Calculated properties

When Nb<sub>6</sub>IrPt in Pm-3, No. 200 is calculated with DFT-r2SCAN, the permittivity at 633 nm (ε1) is -6.8 and the permittivity at 633 nm (ε2) is 38. When ThAg<sub>5</sub> in F-43m, No. 216 is calculated with DFT-r2SCAN, the states at the Fermi level per eV per atom of its element (Th 6d) is 1.12, the states at the Fermi level per eV per atom of its element (Th 5f) is 0.54 and the states at the Fermi level per eV per atom of its element (Ag 4d) is 0.068.